1. YInAlN₃ in P3m1: DFT-PBEsol softest optical mode frequency at q = 0 (negative if unstable) 105.6 cm-1, direction-averaged optical dielectric constant 8.358
2. BC2N in Pmm2: DFT-PBE softest optical mode frequency at q = 0 (negative if unstable) 699.6 cm-1, direction-averaged optical dielectric constant 5.772
3. ordered Ga₀.₅Al₀.₅As₀.₅Sb₀.₅ in P3m1, uniaxially strained by +1.6% along [0001], zero transverse strain: PET-OMAD-S (machine-learned potential) softest optical mode frequency at q = 0 (negative if unstable) 55.19 cm-1
4. Sb2Te2S in R3m: rev-vdW-DF2 softest optical mode frequency at q = 0 (negative if unstable) 47.43 cm-1
5. InGa2AlO6 in R3, +2.4% biaxial strain in the (0001) plane: DFT-PBEsol softest optical mode frequency at q = 0 (negative if unstable) 144.1 cm-1, direction-averaged optical dielectric constant 4.423, directionally averaged long-wavelength refractive index 2.103, linear birefringence (e-ray index minus o-ray index) -0.047
6. t-Se, uniaxially strained by -2.25% along [112̄0], zero transverse strain: r²SCAN+rVV10 softest optical mode frequency at q = 0 (negative if unstable) 113.5 cm-1
7. Ti₃CN₂ in P3̄m1, biaxially strained by +1% in the (0001) plane: DFT-PBE softest optical mode frequency at q = 0 (negative if unstable) 160.3 cm-1
8. Y₃Sc₂InN₆ in P2/m: PET-OMat-S+D3(BJ) (machine-learned potential) softest optical mode frequency at q = 0 (negative if unstable) 100.0 cm-1
9. ordered W₀.₅Mo₀.₅Te₂ in P6̄m2: LDA+SOC softest optical mode frequency at q = 0 (negative if unstable) 27.13 cm-1
10. NiAs-type MnSe, biaxially strained by +3% in the (0001) plane: DFT-PBE softest optical mode frequency at q = 0 (negative if unstable) 64.82 cm-1
11. wurtzite InAs, uniaxially strained by +2% along [11̄00], zero transverse strain: PET-OMAD-S (machine-learned potential) softest optical mode frequency at q = 0 (negative if unstable) 39.74 cm-1
12. Hf2Nb2CN3 in Pm: PET-OMat-S (machine-learned potential) softest optical mode frequency at q = 0 (negative if unstable) 109.7 cm-1
13. ordered Zr₀.₂₅Ti₀.₇₅O₂ in Cmmm, [100]–[010] shear strain: +1.5%: DFT (LDA) softest optical mode frequency at q = 0 (negative if unstable) -63.09 cm-1
14. ZnS in P6₂22: PBE+D3 softest optical mode frequency at q = 0 (negative if unstable) 51.51 cm-1
15. C40 WSi₂: DFT (LDA) softest optical mode frequency at q = 0 (negative if unstable) 156.7 cm-1
16. Cd₄Hg₂S₃Se₃ in P3m1: Stillinger-Weber (force field) softest optical mode frequency at q = 0 (negative if unstable) 30.82 cm-1